{"formula": "CoGa2V", "sg": "Pnma", "xc": "r2SCAN", "G [GPa]": 51, "elastic modulus [GPa]": 133}
{"formula": "Tc2N", "sg": "P63/mmc", "xc": "r2SCAN", "G [GPa]": 181, "elastic modulus [GPa]": 466}
{"formula": "GaGeAs", "sg": "Pmn21", "xc": "r2SCAN+rVV10", "G [GPa]": 50, "elastic modulus [GPa]": 122}
{"formula": "KO3Tc", "sg": "Pm-3m", "xc": "r2SCAN+rVV10", "G [GPa]": 126, "elastic modulus [GPa]": 315}
{"formula": "V2O3 (vanadium(III) oxide)", "sg": "Ibca", "xc": "r2SCAN+U", "G [GPa]": 87, "elastic modulus [GPa]": 229, "experiment": "V2O3 (α-Al2O3 type (trigonal), R-3c): shear modulus = 80.18 GPa (single crystal, 273 K, Hill average, ultrasonic pulse)"}
{"formula": "CdSbScTe", "sg": "P63mc", "xc": "r2SCAN", "G [GPa]": 20, "elastic modulus [GPa]": 54}
{"formula": "GeLiNbO5", "sg": "Pnma", "xc": "r2SCAN+rVV10", "G [GPa]": 52, "elastic modulus [GPa]": 134}
{"formula": "BaCu2SnTe4", "sg": "Ama2", "xc": "r2SCAN+rVV10", "G [GPa]": 19, "elastic modulus [GPa]": 47}
{"formula": "CuLiO2", "sg": "P21/c", "xc": "r2SCAN+U", "G [GPa]": 54, "elastic modulus [GPa]": 138}
{"formula": "BrGa2Hg4ITe6", "sg": "Cm", "xc": "r2SCAN+rVV10", "G [GPa]": 11, "elastic modulus [GPa]": 28}
{"formula": "alpha-V2O5", "sg": "Pmmn", "xc": "r2SCAN+D4", "G [GPa]": 38, "elastic modulus [GPa]": 98}
{"formula": "In2MgN4Sn", "sg": "Pmn21", "xc": "r2SCAN+rVV10", "G [GPa]": 60, "elastic modulus [GPa]": 158}
{"formula": "B24C4MgMn", "sg": "Imm2", "xc": "r2SCAN", "G [GPa]": 220, "elastic modulus [GPa]": 503}
{"formula": "Cd2SiTe4", "sg": "I-4", "xc": "r2SCAN+rVV10", "G [GPa]": 17, "elastic modulus [GPa]": 43}
{"formula": "Al4As2S3", "sg": "Cc", "xc": "r2SCAN+rVV10", "G [GPa]": 31, "elastic modulus [GPa]": 77}
{"formula": "CuLaSe2", "sg": "P3m1", "xc": "r2SCAN", "G [GPa]": 25, "elastic modulus [GPa]": 67}